Calculated properties

1. low-density amorphous structure of InGaZnO4 at 5.24 grams per cubic centimetre, In atom (bonded to 5 O; 3.95 Å from the defect) at interstitial H (charge +1; as a hydroxyl; nearest metals Ga at 2.4 Å, Ga at 2.5 Å, Ga at 2.5 Å, Ga at 2.6 Å and Zn at 2.8 Å): HSE06 on r2SCAN geometries (remark: such values missed their lab check, which had only other elements; a learned potential made the glass) quadrupole coupling C_Q of ¹¹⁵In -212 MHz